First-principles data

monoclinic InSc2Y3N6 in Cm, #8 | DFT (LDA) (remark: doubtful: it includes the strain energy of another functional's geometry) | energy of mixing from Sc5InN6 and Y5InN6 in the C2/m structure 43.34 meV/atom